(010) NiTiGe surface (Pnma, no. 62), film thickness 3.8 Å by LDA (remark: doubtful: it includes the strain energy of another functional's geometry) -> surface energy 2.26 J/m2
(11-20) Zn3Cd2S4Se surface (R3m, no. 160), film thickness 8.0 Å by PBE -> surface energy 0.29 J/m2
(010) titanium monosilicide surface (Cmmm, no. 65), film thickness 8.4 Å by PET-OMat-S (machine-learned potential) -> surface energy 1.03 J/m2
(110) beta-mercuric sulfide surface, film thickness 14.6 Å by PBEsol -> surface energy 0.24 J/m2
(010) PdHfSi surface (Pnma, no. 62), film thickness 7.7 Å by r2SCAN+rVV10 (remark: doubtful: it includes the strain energy of another functional's geometry) -> surface energy 2.71 J/m2
(111) bcc molybdenum surface, film thickness 4.5 Å by PBE (remark: doubtful: it includes the strain energy of another functional's geometry) -> surface energy 3.00 J/m2; vs experiment: Mo (bcc, Im-3m): mean surface energy 2.2 J/m²
(100) FeB-type zirconium monosilicide surface, film thickness 10.4 Å by PBEsol -> surface energy 2.58 J/m2
(11-20) ordered InP0.5As0.5 surface (P3m1, no. 156), film thickness 4.2 Å by MACE-MPA-0 (machine-learned potential) -> surface energy 0.41 J/m2